DFT results

compound & theory & remark & minimum adatom–Co distance at the TS of the lowest-barrier hop [Å] & transition-state height above the clean surface's topmost atom, for the lowest-barrier hop [Å] & QTAIM (Bader) charge at the saddle point of the lowest-barrier hop [e] & magnitude of the adatom's Hirshfeld spin moment at the transition state of the lowest-barrier hop [Bohr magnetons] \\
\hline
a single Co adatom on Co(0001) with Ag in a quarter of its top layer & RPBE & the added element's arrangement is assumed & 2.18 & 1.22 & 0.17 & 2.14 \\